| Formula | System | Method | Remark | d_min(Ga–O) [angstrom] | max. Ga-O bond distance [angstrom] | Ga–F bond length to the adsorbate [angstrom] |
|---|---|---|---|---|---|---|
| amorphous InGaZnO4 with 6.9 OH per nm² | surface Ga atom (bonded to 3 O, and to F of the adsorbate; 1.3 Å below the adsorbate-free surface's top heavy atom) beside reacted F2 (split into F (on Ga and Zn) and F (on Ga)), coverage 0.86 per nm² | r2SCAN+rVV10 | one small patch, and a learned potential made the glass; the surface is metastable, as it has a lower form; other products may be lower | 1.87 | 1.89 | 1.78 |